DFT results

bare (110) face of tungsten, (cyclopentadienyl)trimethoxohafnium adsorbed on a full inhibitor layer of butanethiol (bound by BuSH → C4H9* + S* + ½ H2; 2.7 per nm²), less one molecule per cell,, 1.48 nm² slab cell, gas phase at 10 Pa by transition-state theory on r2SCAN+rVV10 (remark: not checked against measurements; with estimated vibrations) -> log10 of the fractional coverage of physisorbed or chemisorbed intact molecules in equilibrium with the gas at 250 °C, not counting reactions -5.2
bare (111) face of copper, (cyclopentadienyl)tris(dimethylamido)hafnium adsorbed on a full inhibitor layer of benzotriazole (bound by benzotriazole → C6H4N3* + ½ H2; 4.7 per nm²), less one molecule per cell,, 1.48 nm² slab cell, gas phase at 10 Pa by transition-state theory on r2SCAN+rVV10 (remark: not checked against measurements; with estimated vibrations) -> log10 of the fractional coverage of physisorbed or chemisorbed intact molecules in equilibrium with the gas at 250 °C, not counting reactions -8.1
amorphous Si3N4 with 4.3 NH2 and 4.3 NH per nm², tetrakis(dimethylamido)hafnium adsorbed on a full inhibitor layer of HCOOH (bound by HCOOH + NH2* → CHO2* + NH3; 4.3 per nm²), 1.16 nm² cell, gas at 10 Pa by transition-state theory on rev-vdW-DF2//r2SCAN+rVV10 (remark: not checked against measurements; one patch of a glass that a learned potential made; the slab has a lower form; with estimated vibrations) -> log10 of the fractional coverage of physisorbed or chemisorbed intact molecules in equilibrium with the gas at 250 °C, not counting reactions -9.4
amorphous TiO2 with 4.1 OH per nm², MoCl5 adsorbed on a full inhibitor layer of butylphosphonic acid (bound by BuPO3H2 + OH* → PC4H10O3* + H2O; 3.4 per nm²), less one molecule per cell,, 1.46 nm² cell, gas at 10 Pa by transition-state theory on r2SCAN+rVV10 (remark: not checked against measurements; one patch of a glass that a learned potential made; the reference layer relaxed to a lower form; with estimated vibrations) -> log10 of the fractional coverage of physisorbed or chemisorbed intact molecules in equilibrium with the gas at 400 °C, not counting reactions -6.0
hydroxylated monoclinic ZrO2(-111), with 4.5 bridging OH per nm², tetrakis(dimethylamido)hafnium adsorbed on a full inhibitor layer of butanethiol (bound by BuSH + OH* → C4H9S* + H2O; 3.0 per nm²), less one molecule per cell,, 1.33 nm² cell, gas at 10 Pa by transition-state theory on HSE06-D3(BJ)//r2SCAN+rVV10 (remark: not checked against measurements; with estimated vibrations) -> log10 of the fractional coverage of physisorbed or chemisorbed intact molecules in equilibrium with the gas at 250 °C, not counting reactions -6.3
Si0.5Ge0.5(100)-(2×1), with one H on each dimer atom, SiH4 adsorbed, 1.22 nm² cell, gas at 10 Pa by transition-state theory on r2SCAN+rVV10 (remark: not checked against measurements; one random arrangement of the alloy) -> log10 of the fractional coverage of physisorbed or chemisorbed intact molecules in equilibrium with the gas at 250 °C, not counting reactions -8.2
bare TiN(100) slab, tricarbonyl(trimethylenemethane)ruthenium adsorbed on a full inhibitor layer of aniline (bound by aniline → C6H6N* + ½ H2; 4.5 per nm²), 1.78 nm² slab cell, gas phase at 10 Pa by transition-state theory on optB88-vdW//r2SCAN+rVV10 (remark: not checked against measurements; its electronic state is in doubt; with estimated vibrations) -> log10 of the fractional coverage of physisorbed or chemisorbed intact molecules in equilibrium with the gas at 250 °C, not counting reactions -9.4
amorphous Al2O3 with 7.2 OH per nm², isopropoxodimethylaluminium adsorbed on a full inhibitor layer of (dimethylamino)trimethylsilane (bound by SiMe3(NMe2) + H* → SiC3H9* + C2H7N; 2.7 per nm²), 1.11 nm² cell, gas at 10 Pa by transition-state theory on ωB97M-V//r2SCAN+rVV10 (remark: not checked against measurements; one patch of a glass that a learned potential made; the slab has a lower form; with estimated vibrations) -> log10 of the fractional coverage of physisorbed or chemisorbed intact molecules in equilibrium with the gas at 250 °C, not counting reactions -5.5
amorphous SiO2 with 4.1 OH per nm², MoOCl4 adsorbed on a full inhibitor layer of ethanol (bound by EtOH + OH* → C2H5O* + H2O; 3.4 per nm²), 1.45 nm² cell, gas at 10 Pa by transition-state theory on optB88-vdW//r2SCAN+rVV10 (remark: not checked against measurements; one patch of a glass that a learned potential made; the slab has a lower form; with estimated vibrations) -> log10 of the fractional coverage of physisorbed or chemisorbed intact molecules in equilibrium with the gas at 400 °C, not counting reactions -7.1
bare Ru(0001), MoO2Cl2 adsorbed on a full inhibitor layer of trimethoxy(propyl)silane (bound by Si(nPr)(OMe)3 → SiC6H15O3* + ½ H2; 1.9 per nm²), 1.57 nm² cell, gas at 10 Pa by transition-state theory on optB88-vdW//r2SCAN+rVV10 (remark: not checked against measurements; it binds more strongly between the inhibitors; the adsorbed precursor is ionized, so this holds only at about one per cell; with estimated vibrations) -> log10 of the fractional coverage of physisorbed or chemisorbed intact molecules in equilibrium with the gas at 400 °C, not counting reactions -5.7
bare amorphous HfO2 surface, MoO2Cl2 adsorbed on a full inhibitor layer of butanethiol (bound by BuSH → C4H9S* + H*; 0.8 per nm²), 1.19 nm² slab cell, gas phase at 10 Pa by transition-state theory on r2SCAN+rVV10 (remark: not checked against measurements; one patch of a glass that a learned potential made; with estimated vibrations) -> log10 of the fractional coverage of physisorbed or chemisorbed intact molecules in equilibrium with the gas at 400 °C, not counting reactions 0.0
bare (110) face of molybdenum, bis(ethylbenzene)molybdenum adsorbed on a full inhibitor layer of bis(dimethylamino)dimethylsilane (bound by SiMe2(NMe2)2 → SiC6H17N2* + ½ H2; 2.0 per nm²), 1.54 nm² slab cell, gas phase at 10 Pa by transition-state theory on optB88-vdW//r2SCAN+rVV10 (remark: not checked against measurements; a structure isn't fully relaxed; with estimated vibrations) -> log10 of the fractional coverage of physisorbed or chemisorbed intact molecules in equilibrium with the gas at 250 °C, not counting reactions -5.0